crystal & symmetry & case & theory & surface energy per unit area [J/m2] \\
\hline
Y6Fe3Ni(001) slab & No. 8 & - & r2SCAN & 0.76 \\
CrTi2N4(111) slab & No. 227 & - & r2SCAN & 1.32 \\
MgZnScAlS5 & P3m1 & (11-20) surface & r2SCAN & 0.64 \\
Ta30Ir7Cu3(001) slab & No. 47 & - & r2SCAN & 2.72 \\
ZrTiCr2Ge2(101) slab & No. 11 & - & r2SCAN & 1.88 \\
Fe2TaAl(001) slab & No. 8 & - & r2SCAN & 2.28 \\
BaMgZnP2(410) slab & No. 62 & - & r2SCAN & 0.72 \\
C14 WFe2(21-30) slab & - & - & r2SCAN & 3.02 \\